formula  symmetry  case  method  remark  result
Pt3TaMg2  P4/mmm  -  OFR2  -  near-Fermi-level density of states (DOS, window half-width ≈ 0.2 eV) 0.421 states/eV per atom
Ni2CuAl4  R3m  (11-20) surface, 4.1 Å film  DFT-r2SCAN  doubtful: the k-mesh, or the interpolation on it, may be too coarse  near-Fermi-level density of states (DOS, window half-width ≈ 0.2 eV) 0.582 states/eV per atom
In3Pt2Ca3  P-62m  (10-10)-oriented surface, slab thickness = 19.1 Å  DFT-r2SCAN  doubtful  near-Fermi-level density of states (DOS, window half-width ≈ 0.2 eV) 0.536 states/eV per atom
half-Heusler RuZrSb  -  -  DFT (LDA)  -  near-Fermi-level density of states (DOS, window half-width ≈ 0.2 eV) 1.411 states/eV per atom; average electron speed at the Fermi level 2.685 10⁵ m/s
MgPt4Pd4  I4/mmm  -  DFT-PBEsol  -  near-Fermi-level density of states (DOS, window half-width ≈ 0.2 eV) 1.077 states/eV per atom
PtNiO2  R-3m  (11-20) surface, 8.5 Å film  DFT-PBEsol  not the ground state  near-Fermi-level density of states (DOS, window half-width ≈ 0.2 eV) 0.631 states/eV per atom; spin polarization near the Fermi level 36.51 %; largest single-site spin moment (m_max) 0.957 Bohr magnetons
La2AlSi  P21/m  (100) surface, 11.7 Å film  DFT-r2SCAN  -  near-Fermi-level density of states (DOS, window half-width ≈ 0.2 eV) 1.133 states/eV per atom
Co3Zn  R-3m  (10-10) surface, 6.5 Å film  DFT-HSE06  -  near-Fermi-level density of states (DOS, window half-width ≈ 0.2 eV) 0.197 states/eV per atom; spin polarization near the Fermi level 25.60 %; largest single-site spin moment (m_max) 2.244 Bohr magnetons
Zr2N  I41/amd  (001)-oriented surface, slab thickness = 11.9 Å  DFT-HSE06  -  near-Fermi-level density of states (DOS, window half-width ≈ 0.2 eV) 0.372 states/eV per atom
YZn2Ge2  Cmcm  (001) surface, 7.9 Å film  rev-vdW-DF2  -  near-Fermi-level density of states (DOS, window half-width ≈ 0.2 eV) 0.432 states/eV per atom
Ni2AsSe2  P63/mmc  freestanding sheet, 2-layer slab  r2SCAN+D3(BJ)  -  near-Fermi-level density of states (DOS, window half-width ≈ 0.2 eV) 0.470 states/eV per atom
Al4Ni5Zr  P4/mmm  (110)-oriented surface, slab thickness = 8.2 Å  r2SCAN+rVV10  -  near-Fermi-level density of states (DOS, window half-width ≈ 0.2 eV) 0.613 states/eV per atom
Sn4Cu  P4/nbm  (101)-oriented surface, slab thickness = 8.6 Å  optB86b-vdW  doubtful  near-Fermi-level density of states (DOS, window half-width ≈ 0.2 eV) 0.392 states/eV per atom
neptunium  P4/nmm  (100)-oriented surface, slab thickness = 4.6 Å  DFT-r2SCAN  -  near-Fermi-level density of states (DOS, window half-width ≈ 0.2 eV) 3.099 states/eV per atom
Al2Pt4YMg  -  (11-20) thin film, approximately 9 Å thick, indexed in the unit cell of the ordered structure  HISS  -  near-Fermi-level density of states (DOS, window half-width ≈ 0.2 eV) 0.335 states/eV per atom
Ni5Pt2Fe3  P4/mmm  (110)-oriented surface, slab thickness = 5.5 Å  DFT-r2SCAN  -  near-Fermi-level density of states (DOS, window half-width ≈ 0.2 eV) 0.934 states/eV per atom; spin polarization near the Fermi level -61.62 %; largest single-site spin moment (m_max) 3.349 Bohr magnetons
AlB2-type HfB2  P6/mmm  (10-11) surface, 19.2 Å film  vdW-DF-cx  -  near-Fermi-level density of states (DOS, window half-width ≈ 0.2 eV) 0.161 states/eV per atom
RhMnTe  F-43m  (110)-oriented surface, slab thickness = 8.6 Å  DFT-HSE06  -  near-Fermi-level density of states (DOS, window half-width ≈ 0.2 eV) 0.344 states/eV per atom; spin polarization near the Fermi level 47.83 %; largest single-site spin moment (m_max) 4.373 Bohr magnetons
InAgCa2  Pmma  (110)-oriented surface, slab thickness = 9.1 Å  MS1  -  near-Fermi-level density of states (DOS, window half-width ≈ 0.2 eV) 0.705 states/eV per atom
La2C2O  C2/c  (010)-oriented surface, slab thickness = 8.6 Å  DFT (LDA)  -  near-Fermi-level density of states (DOS, window half-width ≈ 0.2 eV) 0.251 states/eV per atom
NiVGe  P21/m  (010)-oriented surface, slab thickness = 4.0 Å  DFT-PBEsol  -  near-Fermi-level density of states (DOS, window half-width ≈ 0.2 eV) 0.809 states/eV per atom
AlNi4Hf2Mg  P-3m1  (10-10)-oriented surface, slab thickness = 7.1 Å  DFT (LDA)  -  near-Fermi-level density of states (DOS, window half-width ≈ 0.2 eV) 0.625 states/eV per atom
Hf2ScCaN4  Imma  (110)-oriented surface, slab thickness = 9.1 Å  r2SCAN+D3(BJ)-ATM  -  near-Fermi-level density of states (DOS, window half-width ≈ 0.2 eV) 0.141 states/eV per atom
RhIr  Pmmn  (001)-oriented surface, slab thickness = 10.8 Å  DFT-HSE06  -  near-Fermi-level density of states (DOS, window half-width ≈ 0.2 eV) 0.970 states/eV per atom